Task: estimate the SevenNet-l3i5 (machine-learned potential) result for YWP3 [Cmcm] (remark: doubtful: it relaxed to a cell whose proportions differ from the given one's by over 8%).
Answer: volume 27 Å³/atom